First-principles data

Cu6AlSn in P-6m2 (lattice fixed to that of Cu6InSn) was studied in r²SCAN, where its bulk modulus B equals 96 GPa.